Calculated properties

Formula & Symmetry & Case & Method & Remark & Result \\
\hline
the gas-phase dissociation HNiPr2 → NHiPr + iPr & - & parent molecule: diisopropylamine & CCSD(T)//ωB97X-D3(BJ) & not checked against measurements & bond dissociation energy at 0 K 3.47 eV \\
monoclinic zirconia & P21/c, #14 & defect pair of a missing oxygen atom and carbon at the oxygen position, global-minimum configuration found for each charge state & HSE & not checked against measurements & change in formation energy at a hydrostatic volume change of -1.5% (charge -2, Fermi level at the valence band top) 131 meV; change in formation energy at a hydrostatic volume change of +1.5% (charge -2, Fermi level at the valence band top) -98 meV; change in formation energy at -2% biaxial strain in the (001) plane (charge -2, Fermi level at the valence band top) 368 meV; change in formation energy at +2% biaxial strain in the (001) plane (charge -2, Fermi level at the valence band top) -282 meV; change in formation energy at -1% strain under uniaxial stress along [100] (charge -2, Fermi level at the valence band top) 126 meV; change in formation energy at +1% strain under uniaxial stress along [100] (charge -2, Fermi level at the valence band top) -123 meV \\
interstitial Sn solute atom in hydrogen-containing amorphous silicon nitride (SiN:H, 20% H) & - & charge state +2, EF at midgap, averaged over the lowest-energy site of each cell & r²SCAN+rVV10 on r²SCAN geometries & not checked against measurements; the glass is a bond-switching model; the guest binds to a flaw of the glass in some cells & solution energy (against bulk Sn) 2.55 eV; solution energy (against a free Sn atom) -0.84 eV \\
amorphous Si4O5N2 & - & one CO2 molecule, at one cell's bottleneck, in a ring of 7 Si, 3 N and 4 O atoms, centred 2.2 Å from the nearest atom of the undisturbed glass, closest contact O to O 2.42 Å & rev-vdW-DF2 on r²SCAN+rVV10 geometries & not checked against measurements; a learned potential made the glass; for the intact gas, which may also react with the glass & barrier to permeation (highest point of the easiest path through the glass, relative to the free gas) 2.66 eV; barrier to diffusion (highest point of the easiest path through the glass, relative to the lowest site) 2.93 eV \\
gaseous GaF(NH2) & - & name: amidofluorogallium & PBE0-D3(BJ)//ωB97X-D3(BJ) & not checked against measurements & vertical ionization energy 9.15 eV; adiabatic ionization energy 7.88 eV; vertical electron affinity 1.56 eV; adiabatic electron affinity 1.98 eV; anion vertical detachment energy 2.36 eV \\
scission of ScI* into Sc* and I* on an Al3Sc(111) surface exposing both Al and Sc & - & - & r²SCAN+rVV10//rev-vdW-DF2 & the same calculation in rev-vdW-DF2 missed its lab check; no saddle was found on the path & energy of the proposed path's top above the adsorbed reactant 1.00 eV \\
dissociation of adsorbed Al(N(CH3)3) into adsorbed Al and adsorbed N(CH3)3 on the Al-terminated RuAl(100) surface & - & - & harmonic transition-state theory on rev-vdW-DF2 & this method missed its lab check on barriers; a lower minimum than the products' lies just after the saddle; only an estimate, as no saddle converged & log10 of the backward rate constant in s⁻¹ (300 °C, per site at unit coverages) 7.9 \\
Rh (rhodium) & Fm-3m, #225 & cleavage fracture on a (111) plane decorated with Al_Rh substitutional defects, aluminum sheet concentration 4.0/nm², equivalent to 1 in every 4 primitive planar cells, neutral supercell, split at an interlayer distance of 2.19 Å & r²SCAN & - & rigid separation energy (at a rigid opening of 0.25 Å) 0.435 J/m²; rigid separation energy (at a rigid opening of 0.45 Å) 1.083 J/m²; rigid separation energy (at a rigid opening of 0.65 Å) 1.757 J/m²; rigid separation energy (at a rigid opening of 0.9 Å) 2.497 J/m²; rigid separation energy (at a rigid opening of 1.4 Å) 3.514 J/m²; rigid separation energy (at a rigid opening of 2.2 Å) 4.235 J/m² \\
gas-phase ion-pair formation e⁻ + GeF4(thf) → GeF4⁻ + THF⁺ + e⁻ & - & thf: tetrahydrofuran & ωB97M-V//ωB97X-D3(BJ) & not checked against measurements & thermochemical threshold energy at 0 K 8.35 eV \\
surface reaction CH3O_ads → HCHO_ads + H_ads on single-crystal W(110) & - & - & r²SCAN+rVV10//rev-vdW-DF2 & not checked against measurements & reaction energy (each species adsorbed separately) -0.58 eV \\
isolated neutral Cl–Ag atom pair & - & lowest-energy state found, with respect to the isolated atoms & scalar-relativistic CCSD(T) & not checked against measurements & interaction energy (1.3 Å apart) 28.17 eV; interaction energy (1.4 Å apart) 17.33 eV; interaction energy (1.5 Å apart) 10.04 eV; interaction energy (1.6 Å apart) 5.145 eV; interaction energy (1.8 Å apart) -0.239 eV; interaction energy (2 Å apart) -2.401 eV \\
free-standing (100)-cut slab of Pbca TiO2 (brookite) containing 6 layers of metal atoms & - & indices for (a, b, c) = (9.2, 5.4, 5.1) Å, 4 H2O(ads) per 28 Å² on each side & LDA on r²SCAN+rVV10 geometries & not checked against measurements; some molecules are loosely bound and turn easily; sensitive to the arrangement of H & magnitude of the difference between its faces' vacuum levels 0.01 eV \\